DFT results

[r²SCAN] MoSrF6 (P312), (11-20) in-plane biaxial strain of +1.6% (remark: doubtful: the cells may differ in a second way, such as a distortion that only some of them made, so their differences needn't come from the stated change; without LO-TO splitting): maximum zone-center phonon frequency (no LO-TO splitting) = 615 cm⁻¹